Ti6PdSn (space group Pm-3) / HSE / lowest optical-branch frequency at the BZ center (negative for an imaginary mode) 128.1 cm-1
MgZnIn2F6 (space group Fm-3m) / HSE / lowest optical-branch frequency at the BZ center (negative for an imaginary mode) 51.07 cm-1